With r²SCAN + a Boltzmann size-effect model, we obtain for α-ThSi2-type LaSi2 (space group I41/amd) ((111) top surface, current in that plane and perpendicular to [1-10], single crystal with fully diffuse surfaces) (remark: not checked against measurements; its bulk resistivity comes from a calculation that missed its lab check) a square-wire resistivity at 295 K (5 nm wide) of 57.4 μΩ cm, a square-wire resistivity at 295 K (10 nm wide) of 39.9 μΩ cm and a square-wire resistivity at 295 K (20 nm wide) of 31.4 μΩ cm.

With r²SCAN+rVV10//rev-vdW-DF2, we obtain for the reaction Ru(CO)2* → Ru(CO)* + CO* on Ru(0001) precovered with 7.9 CO per nm² (1.02 nm² cell) (remark: the same calculation in rev-vdW-DF2 missed its lab check on clean surfaces' barriers; an adsorbed state may be short-lived; the barrier may be too high, as the path starts above the reactants' lowest state) an activation barrier from the adsorbed reactant of 0.92 eV and a reverse activation barrier from the separately adsorbed products of 0.80 eV.

With scalar-relativistic r²SCAN, we obtain for an isolated neutral Sc–Ba atom pair (lowest electronic state found, the interaction energy over the bare nuclei's repulsion) (remark: not checked against measurements) a screening function (0.25 Å apart) of 0.173, a screening function (0.3 Å apart) of 0.133, a screening function (0.35 Å apart) of 0.105, a screening function (0.4 Å apart) of 0.0846, a screening function (0.45 Å apart) of 0.0694 and a screening function (0.5 Å apart) of 0.0569.

Calculations on CHCHCHCHC* → CHCHC* + C2H2* on Mo(321) with RPBE//rev-vdW-DF2 (remark: not checked against measurements) yield a reaction energy (each species adsorbed separately) of -0.88 eV.

With optB88-vdW//rev-vdW-DF2, we obtain for c-[CH(SiCl3)CHCHCHCH] adsorbed on MnP-structured RhSi(011) with Si termination (axis order b < a < c) (remark: the same calculation in rev-vdW-DF2 missed its lab check on binding energies) a harmonic free energy of adsorption at 10 Pa (200 °C) of -0.23 eV, a harmonic free energy of adsorption at 10 Pa (300 °C) of 0.08 eV and a harmonic free energy of adsorption at 10 Pa (400 °C) of 0.38 eV.

Calculations on the reaction 6 Al3Ti(s) + Al(C2H5)3(g) → 6 TiC(s) + 19 Al(s) + 15/2 H2(g) with RPBE//rev-vdW-DF2 (remark: this method missed its lab check, putting depositions too far uphill) yield an electronic reaction energy of 2.51 eV, a reaction free energy with each gas at 1 bar (200 °C) of -2.72 eV, a reaction free energy with each gas at 1 bar (300 °C) of -3.47 eV and a reaction free energy with each gas at 1 bar (400 °C) of -4.23 eV.

Calculations on interstitial N in HfZrO4 (space group Pc) (polar orthorhombic phase, Hf and Zr in alternate (001) planes, charge +1, atom: Hf with 6 O at 2.06 to 2.24 Å and 1 N at 2.17 Å, 2.2 Å from the defect) with DFT-r2SCAN yield a Bader charge of Hf (ground state) of 2.62 e and a change in the Bader charge of Hf (from the perfect crystal) of -0.04 e.

With rev-vdW-DF2 on r²SCAN+rVV10 geometries, we obtain for one He atom in AlN in the amorphous state (at one cell's lowest site, centred 2.47 Å from the nearest atom of the undisturbed glass, closest contact He to Al 2.49 Å) (remark: not checked against measurements; a learned potential made the glass) a solution energy (from the free gas, negative if bound) of 0.30 eV.

Calculations on gaseous [Al(NMe2)3]2 (name: tris(dimethylamido)aluminium dimer) with ωB97X-D3(BJ) yield a least positive Hirshfeld charge on one Al atom of 0.48 e, a most positive Hirshfeld charge on one Al atom of 0.49 e, a least positive Hirshfeld charge on one dimethylamido ligand of -0.25 e and a most positive Hirshfeld charge on one dimethylamido ligand of -0.01 e.

With transition-state theory on ωB97M-V//PBE0-D3(BJ), we obtain for the gas-phase reaction Bi(OtBu)3 + HF → BiF(OtBu)2 + tBuOH (remark: not checked against measurements; the reactants first form a complex; the barrier from the reactants' complex may be much higher) a log10 of the rate per molecule in s⁻¹ under 100 Pa of the co-reactant (200 °C) of 6.4, a log10 of the rate per molecule in s⁻¹ under 100 Pa of the co-reactant (300 °C) of 5.6 and a log10 of the rate per molecule in s⁻¹ under 100 Pa of the co-reactant (400 °C) of 5.1.

With ωB97M-V/SMD//B3LYP-D4 with no outer waters and a literature proton hydration energy, we obtain for the aqueous equilibrium [MoO2(HPO4)(OH)(H2O)2]⁻ ⇌ [MoO2(PO4)(OH)(H2O)]²⁻ + H2O + H⁺ (ligand, in any protonation state: phosphate) (remark: this method missed its lab check; the method's mean absolute error on like measurements is 4.1 log units) a pKa at 25 °C of 3.0 and a standard Gibbs energy of reaction at 25 °C of 17.2 kJ/mol.

With r²SCAN+rVV10, we obtain for Cu(110) + 16.7 Cl/nm² (adsorbed on the bare surface) (0.72 nm² cell) (remark: a rebuilt layer, which a real surface needn't reach; from a provisional projection) a mean Cl-Cu ICOHP (added Cl bonded to 4 Cu) of -1.07 eV and a mean Cl-Cu bond order ICOBI (added Cl bonded to 4 Cu) of 0.15.

Calculations on Zn/O co-substituted B1-Al0.75Sc0.25N (Zn on 8.33% of cation sites, O on 8.33% of anion sites) (stress-free, one quasi-random Al32Sc12Zn4N44O4 cell) with HSE06 on r²SCAN+rVV10 geometries (remark: this method missed its lab check) yield a computed band gap (counting any defect levels) of 3.2 eV.

With HSE06 ΔSCF on r²SCAN+rVV10 geometries, we obtain for a C atom (in C2H5Zn; bonded to 3 H and C) of the adsorbed product of the step O-H* + ZnEt2 → O-ZnEt* + C2H6 on hydroxylated monoclinic HfO2(-111), with 2.3 terminal OH and 2.3 bridging OH per nm² (coverage 0.76 per nm²) (remark: its lab check passed, but had no case like this; the product may have lower forms) a core-level C 1s binding energy (from the vacuum level of the adsorbate-free surface, calibrated to one measured line) of 289.46 eV.

Calculations on the etch step (*Si)2SiCl2 → the surface without it + SiCl2(g) (SiCl2 leaving; once the site has reacted with 1 HCl) on Si(100)(2×1)-Cl, one Cl atop each dimer atom (1.18 nm² cell) with r²SCAN+rVV10 (remark: includes the strain of a crowded layer) yield a zero-point correction to the activation barrier of -0.06 eV and a zero-point correction to the reaction energy (to the separated products) of -0.10 eV.

With r²SCAN-D4//ωB97X-D3(BJ), we obtain for the formation of the SiCl2(O2CH)⁺/Cl⁻ ion pair in electron collisions with free SiCl3(O2CH) molecules (remark: not checked against measurements) a thermochemical threshold energy at 0 K of 7.88 eV.

Calculations on the dissociation of InBr2I into InBrI and Br in the gas phase with B2GP-PLYP-D3(BJ)//ωB97X-D3(BJ) (remark: not checked against measurements) yield a bond dissociation energy at 0 K of 3.09 eV.

With PBE0-D3(BJ)//ωB97X-D3(BJ), we obtain for the gas-phase ion-pair process e⁻ + Ga(SiH3)2 → Ga(SiH3)⁺ + SiH3⁻ + e⁻ (remark: not checked against measurements) a thermochemical threshold energy at 0 K of 7.54 eV.

Calculations on the reactant complex of the gas-phase protolysis Ir(acac)(CO)2 + CH3OH → Ir(CH3O)(CO)2 + Hacac (singlet; Hacac: acetylacetone (enol), acac: acetylacetonate) with ωB97X-D3(BJ) yield an entropy at 298 K and 1 bar relative to the separated reactants of -145.2 J/(mol K) and a total Hirshfeld charge on the first reactant's atoms of -0.13 e.

Calculations on the gas-phase reaction AlMe2(NEt2) → AlMe2 + NEt2 with ωB97M(2)//PBE0-D3(BJ) (remark: not checked against measurements) yield a bond dissociation enthalpy at 298 K of 399.2 kJ/mol.

With HISS, we obtain for the N_O defect in amorphous InGaZnO4 with a low mass density of 5.53 g cm⁻³ (mean over sites) (remark: a learned potential made the glass; not checked against measurements, and a related check on crystals missed) a transition level below conduction band (+1/-1) of 1.25 eV and a transition level above valence band (+1/-1) of 2.15 eV.

Calculations on an O atom (neighbours Ga at 1.84 Å (which has 4 O), Ga at 2.05 Å (5 O), Zn at 2.07 Å (5 O), In at 2.30 Å (4 O); 2.94 Å from the defect) at interstitial H (charge -1; as H on metal; nearest metals In at 1.7 Å, Ga at 2.9 Å, In at 3.0 Å, In at 3.4 Å and In at 3.4 Å) in amorphous multicomponent oxide with In, Ga and Zn cations in a mole ratio of 3:1:2 with LAK ΔSCF on r²SCAN geometries (remark: not checked against measurements; a learned potential made the glass; usually not the lowest form at this charge; without the cell's charged background, about 0.2 eV higher per unit of positive charge) yield a core-level O 1s binding-energy shift (relative to its element's mean in the defect-free film) of 0.15 eV.

Calculations on the reactant complex of the gas-phase oxidative addition Ru(Me-amd)2(CO) + HCl → RuH(Me-amd)2Cl(CO) (singlet; Me-amd: N,N'-dimethylacetamidinate) with PBE0-D3(BJ)//ωB97X-D3(BJ) (remark: not checked against measurements) yield an enthalpy at 298 K relative to the separated reactants of -22.2 kJ/mol.

Calculations on the reaction Cu(hfac)2(g) + 2 Al(CH3CH(CH2)CH3)3(g) → CuAl2(s) + 3/2 CF3CHCHC(CF3)O(g) + 6 CH3C(CH2)CH3(g) + HCHO(g) + 3/2 CO(g) + 3 HF(g) (hfac: hexafluoroacetylacetonate) with rev-vdW-DF2 (remark: this method missed its lab check, putting depositions too far uphill) yield an electronic reaction energy of 3.98 eV, a reaction free energy with each gas at 1 bar (200 °C) of -4.53 eV, a reaction free energy with each gas at 1 bar (300 °C) of -6.15 eV and a reaction free energy with each gas at 1 bar (400 °C) of -7.77 eV.